Calculated properties

At the r²SCAN+rVV10 level, non-crystalline Hf₀.₉Ba₀.₁O₁.₉ (remark: a learned potential made the glass) shows an average Ba Born effective charge Z* of 2.86 e, an average Hf Born effective charge Z* of 4.88 e and an average O Born effective charge Z* of -2.46 e.
At the r²SCAN+rVV10 level, non-crystalline Hf₀.₅₂Y₀.₄₈O₁.₇₆ (remark: a learned potential made the glass; this method failed its lab check; its conductivities tend to be low) shows an Allen–Feldman thermal conductivity κ_AF at T = 100 K of 0.442 W/(m·K), an Allen–Feldman thermal conductivity κ_AF at T = 150 K of 0.610 W/(m·K), an Allen–Feldman thermal conductivity κ_AF at T = 200 K of 0.729 W/(m·K), an Allen–Feldman thermal conductivity κ_AF at T = 250 K of 0.812 W/(m·K), an Allen–Feldman thermal conductivity κ_AF at T = 400 K of 0.939 W/(m·K) and an Allen–Feldman thermal conductivity κ_AF at T = 500 K of 0.976 W/(m·K).
According to r²SCAN+rVV10, non-crystalline Si₀.₅₃Y₀.₃La₀.₁₇O₁.₇₆₅ (remark: a learned potential made the glass; this method failed its lab check; its conductivities tend to be low) has an Allen–Feldman thermal conductivity κ_AF at T = 100 K of 0.378 W/(m·K), an Allen–Feldman thermal conductivity κ_AF at T = 150 K of 0.496 W/(m·K), an Allen–Feldman thermal conductivity κ_AF at T = 200 K of 0.575 W/(m·K), an Allen–Feldman thermal conductivity κ_AF at T = 250 K of 0.630 W/(m·K), an Allen–Feldman thermal conductivity κ_AF at T = 400 K of 0.725 W/(m·K) and an Allen–Feldman thermal conductivity κ_AF at T = 500 K of 0.758 W/(m·K).
At the DFT-HSE06 level, Pb_In in non-crystalline In–Ga–Zn–O (14.3 at.% In, 14.3 at.% Ga, 14.3 at.% Zn and 57.1 at.% O) (remark: this method failed its lab check; a learned potential made the glass) shows a standard deviation of the (+1/0) charge transition level above the VBM across sites of 0.33 eV, a standard deviation of the (0/-1) charge transition level above the VBM across sites of 0.34 eV and a standard deviation of the (+1/-1) charge transition level above the VBM across sites of 0.31 eV.